DFT results

r2SCAN gives Sb<sub>2</sub>O<sub>2</sub>S in Pnnm a cell volume per atom of 17.4 Å3/atom.
GFN1-xTB (tight binding) gives w-BAs a ΔE relative to the ZB phase of 16.87 meV atom⁻¹.